Simulation summary

Pb2SiGe3 [Cm]
functional: GGA-PBEsol
average volume per atom: 27.6 Å^3/atom